First-principles data

Q: What does r2SCAN give for a (100)-oriented KNa2VSe4 surface (space group #121) (11.2-Å-thick slab)?
A: The electron affinity is 4.60 eV.

Task: estimate the r2SCAN result for a (10-10) film of Na3Ba3As2Bi (about 7 Å thick (on the ordered crystal's own axes), with Sr for the outermost Ba).
Answer: electron affinity 2.28 eV

Task: estimate the r2SCAN+SOC result for a (11-20)-oriented LaYAsSb surface (space group #160) (8.6-Å-thick slab).
Answer: electron affinity 3.60 eV

Task: estimate the r2SCAN result for a (10-10)-oriented BaMg2FeH8 surface (space group #164) (3.9-Å-thick slab).
Answer: electron affinity 1.85 eV

Task: estimate the LDA result for a (100)-oriented CdZn2SSe2 surface (space group #119) (6.0-Å-thick slab).
Answer: electron affinity 3.96 eV

Q: What does LDA give for the neutral point defect V(Hf) (next to 6 S) in a sheet of Hf2SnS5Se (27-atom simulation cell) (remark: doubtful)?
A: The electron affinity is 5.41 eV.

Task: estimate the HSE06 result for a slab model of the (101) surface of Ra2TeH2 (~8 Å thick, indexed on the ordered crystal's axes, outermost H replaced by Cl).
Answer: electron affinity 1.08 eV

Q: What does PBEsol give for the (11-20) surface of Hf2N2Se (space group P63/mmc) (5.4 Å film)?
A: The electron affinity is 4.91 eV.

Q: What does TASK give for a 2D sheet of CaHI (calcium hydride iodide) (space group #129) (3 monolayers)?
A: The electron affinity is 1.79 eV.

Task: estimate the rev-vdW-DF2 result for a 2D sheet of SrGe2I6 (space group #12) (2 monolayers).
Answer: electron affinity 3.95 eV

Task: estimate the PBEsol result for the (110) surface of AlN (aluminum nitride) (space group #136) (13.1-Å-thick slab).
Answer: electron affinity 3.42 eV
In experiments on AlN (P63mc), the electron affinity is 1.9 eV.

Q: What does TM give for the (100) surface of BaSrCdAs2 (space group Cmc21) (9.0 Å film)?
A: The electron affinity is 2.97 eV.

Task: estimate the r2SCAN result for the (010) surface of Cd3ZnS3Se (space group Cm) (6.1 Å film).
Answer: electron affinity 3.79 eV

Q: What does HSE12s give for the (101) surface of Ag2HgI4 (silver tetraiodomercurate) (space group #121) (22.6-Å-thick slab)?
A: The electron affinity is 4.14 eV.

Task: estimate the HSE06 result for the (010) surface of Ba6PtAs2 (space group C2/m) (4.6 Å film).
Answer: electron affinity 2.10 eV

Q: What does r2SCAN give for a (10-10)-oriented CaCuAs surface (space group #189) (11.7-Å-thick slab)?
A: The electron affinity is 2.28 eV.